[optB88-vdW//r2SCAN+rVV10] clean TiN(100), reaction acetone → C3H6O* (in which its C bonds to the surface's N), 1.16 nm² periodic slab model (remark: not checked against measurements): ΔE_rxn (separated reactants → adsorbed products) = -0.70 eV
[r2SCAN+rVV10] clean (110) surface of tungsten, reaction [S]* + MoO2Cl2 → Cl* + [S]MoO2Cl* at a full inhibitor layer of butanethiol (bound by BuSH → C4H9* + S* + ½ H2; 2.7 per nm²), 1.48 nm² periodic slab model (remark: not checked against measurements): ΔE_rxn (separated reactants → adsorbed products) = -0.72 eV, reaction energy from the separated reactants to the separated products = 3.70 eV
[RPBE//rev-vdW-DF2] the reaction acac* → CH3C(CH)O* + CH3CO* on Al/Rh-terminated RhAl(110), acac: acetylacetonate (remark: not checked against measurements): reaction energy at infinite separation of the adsorbed species = -0.17 eV
[ωB97M-V//r2SCAN+rVV10] amorphous SiO2 with 4.1 OH per nm², reaction MoOF4 → MoOF3* + F* at a full inhibitor layer of (dimethylamino)trimethylsilane (bound by SiMe3(NMe2) + H* → SiC3H9* + C2H7N; 2.8 per nm²), less one molecule per cell,, 1.45 nm² cell (remark: not checked against measurements; one patch of a glass that a learned potential made; the slab has a lower form): ΔE_rxn (separated reactants → adsorbed products) = -0.77 eV
[r2SCAN+rVV10] Ru(0001) with 4.0×10¹⁴ cm⁻² Cl adsorbed on the terrace, etch step *RuOCl2 + *Cl → RuOCl3(g) (the Ru is an adatom, and takes Cl from the terrace), in-plane supercell area: 1.01 nm2 (remark: not checked against measurements; the open-shell product is less sure): reaction energy including product desorption = 6.06 eV, product desorption energy = 5.64 eV, desorption energy of the gaseous product from its lowest adsorbed form found = 6.13 eV
[rev-vdW-DF2//r2SCAN+rVV10] clean (111) surface of copper, reaction Hf(NMe2)4 → C8H23HfN4* + H* (by C-H scission; Hf(NMe2)4 = tetrakis(dimethylamido)hafnium) at a full inhibitor layer of hexafluoroacetylacetone (enol) (bound by Hhfac → C5HO2F6* + ½ H2; 2.7 per nm²), less one molecule per cell,, 1.48 nm² periodic slab model (remark: not checked against measurements; a product has no bond to the surface, and might desorb; the inhibitors move aside, over an unknown barrier): ΔE_rxn (separated reactants → adsorbed products) = -0.78 eV
[optB88-vdW//r2SCAN+rVV10] (110) face of molybdenum with a half monolayer of atomic oxygen adsorbed in threefold hollow positions (2×1 periodicity), reaction Hf(NMe2)4 → C8H23HfN4* + H* (by C-H scission, on the surface's metal atoms; Hf(NMe2)4 = tetrakis(dimethylamido)hafnium), 1.12 nm² periodic slab model (remark: not checked against measurements; other bonds change too): E(adsorbed products) − E(separated reactants), with the surface annealed = -2.73 eV
[rev-vdW-DF2 on r2SCAN+rVV10 geometries] hydrogenated amorphous silicon carbon nitride (SiCN:H) with 39 at.% H (model composition Si36N22C28H54), reaction Si-CH3 + HF → Si-F + CH4 of one molecule with one Si-CH3 bond, at one representative 1.87 Å Si–C bond, attacked Si coordinated by 1 H and 3 C, leaving C by 3 H and 1 Si at 105°, 113° and 114° to that bond (remark: the same calculation in r2SCAN+rVV10 missed its lab check on reaction energies; the glass is a bond-switching model): reaction energy ΔE (from the isolated molecule and bare glass, byproduct released as gas, negative if favorable) = -1.53 eV
[rev-vdW-DF2] AlCl3* + CuI* → AlCl3I* + Cu* step on the (001) surface of θ-CuAl2 with Al termination (remark: this method puts whole depositions too far uphill; the surface itself rearranges): reaction energy at infinite separation of the adsorbed species = 0.39 eV
[RPBE//rev-vdW-DF2] CHCHC(CHC)CHC* dissociation to CCHC(CHC)CHC* + H* at the (0001) surface of cobalt (remark: not checked against measurements): reaction energy at infinite separation of the adsorbed species = 0.09 eV
[HSE06-D3(BJ)//r2SCAN+rVV10] Si0.5Ge0.5 (001) 2x1, clean, fully strained to Si, in-plane strain −2.0%, reaction Al (adatom) + Si (top layer) → Al (top layer) + Si (adatom) (an adatom's exchange into the top layer), 2.36 nm² simulation cell (remark: not checked against measurements; one random arrangement of the alloy): reaction energy (negative = exothermic) = 0.66 eV, reaction energy into the product at the optimal site identified = 0.27 eV
[r2SCAN+rVV10] uncovered (10-10) face of ZnO in the wurtzite structure, reaction SiMe3(NMe2) → SiMe3* + NMe2* (dissociative adsorption), 1.34 nm² simulation cell (remark: not checked against measurements; a structure isn't fully relaxed; charge probably enters the slab's conduction band, so it's sensitive to the k-mesh and method): ΔE_rxn from the separated reactants to the product = -1.45 eV
[optB88-vdW//r2SCAN+rVV10] OH-covered Cu2O(100) (5.6 bridging OH per nm²), a model for native Cu oxide, reaction SiMe2(NMe2)2 → SiMe2(NMe2)* + NMe2* (with further changes of bonds; SiMe2(NMe2)2 = bis(dimethylamino)dimethylsilane), 1.43 nm² periodic slab model (remark: not checked against measurements; other bonds change too): ΔE_rxn (separated reactants → adsorbed products) = -1.69 eV
[rev-vdW-DF2] surface decomposition of CH3CHCH2* to CH3CHCH* + H* on the Si termination of TaSi2(10-12) (remark: not checked against measurements): reaction energy at infinite separation of the adsorbed species = -0.15 eV
[r2SCAN+rVV10] Ir(111) with 3.9×10¹⁴ cm⁻² F adsorbed on the terrace, etch step *IrF4 + *F → IrF5(g) (the Ir is an adatom, and takes F from the terrace), in-plane supercell area: 1.02 nm2 (remark: not checked against measurements; the open-shell product is less sure): reaction energy including product desorption = 4.13 eV, product desorption energy = 3.86 eV, desorption energy of the gaseous product from its lowest adsorbed form found = 3.97 eV
[optB88-vdW//rev-vdW-DF2] reaction RhCl(PF3)2* + Si* → Rh(PF3)2* + SiCl* on the Rh(111) surface (remark: this method puts whole depositions too far uphill): reaction energy at infinite separation of the adsorbed species = -0.15 eV
[r2SCAN+rVV10//rev-vdW-DF2] reaction Si2H6* + Br* → SiH3SiH2* + HBr* on Si/Ti-terminated C54-TiSi2(131) (axes a < b < c) (remark: not checked against measurements; an adsorbate has partly split): reaction energy at infinite separation of the adsorbed species = 1.51 eV
[ωB97M-V//r2SCAN+rVV10] amorphous HfO2 film surface with an areal OH density of 6.7/nm², reaction [C2H5O]* + Hf(NMe2)4 → NMe2* + [C2H5O]Hf(NMe2)3 (Hf(NMe2)4 = tetrakis(dimethylamido)hafnium) at a full inhibitor layer of ethanol (bound by EtOH + OH* → C2H5O* + H2O; 5.9 per nm²), less one molecule per cell,, 1.19 nm² periodic slab model (remark: not checked against measurements; one patch of a glass that a learned potential made): ΔE_rxn (separated reactants → adsorbed products) = -0.66 eV, reaction energy from the separated reactants to the separated products = 0.28 eV
[rev-vdW-DF2//r2SCAN+rVV10] Nb(110) with 4.9×10¹⁴ cm⁻² Cl adsorbed on the terrace, etch step *NbCl3 + *Cl → NbCl4(g) (the Nb is an adatom, and takes Cl from the terrace), in-plane supercell area: 1.23 nm2 (remark: not checked against measurements; the open-shell product is less sure): reaction energy including product desorption = 4.89 eV, product desorption energy = 4.53 eV, desorption energy of the gaseous product from its lowest adsorbed form found = 4.90 eV
[RPBE//rev-vdW-DF2] reaction CN* → C* + N* on Si-terminated PtSi(011) (axes b < a < c) (remark: not checked against measurements; the surface itself rearranges): reaction energy at infinite separation of the adsorbed species = 2.86 eV
[RPBE//r2SCAN+rVV10] clean (110) surface of tantalum, reaction MoOCl4 → MoCl4* + O*, 1.23 nm² periodic slab model (remark: not checked against measurements): ΔE_rxn (separated reactants → adsorbed products) = -5.92 eV
[optB88-vdW//rev-vdW-DF2] the reaction Al(N(CH3)2)Cl* → AlCl* + N(CH3)2* on Al/Ni-terminated NiAl(110) (remark: this method puts whole depositions too far uphill): reaction energy at infinite separation of the adsorbed species = 0.90 eV
[HSE06-D3(BJ)//r2SCAN+rVV10 with a ωB97M-V cluster correction] Si0.5Ge0.5(100)-(2×1), with one H on each dimer atom, etch step (*Ge)Si(OH)3 + H2O(g) → *GeH + Si(OH)4(g) (H2O breaking the last Si-Ge back bond; once the site has reacted with 2 H2O), at the Si that starts bonded to O at 1.63, O at 1.64, O at 1.64 and Ge at 2.39 Å, whose 2.39 Å bond breaks, 1.22 nm² cell (remark: not checked against measurements; may include the relief of strain in an etched pit; one random arrangement of the alloy): reaction energy from separated reactants to separated products = -0.89 eV, reaction energy from separated reactants to adsorbed products = -1.34 eV, desorption energy of the gas-phase product = 0.45 eV
[rev-vdW-DF2] elementary step Al(CH2CHCH2)(CH3)* → Al(CH3)* + CH2CHCH2* on CoAl(110) with mixed Al/Co termination (remark: this method puts whole depositions too far uphill): reaction energy at infinite separation of the adsorbed species = -0.24 eV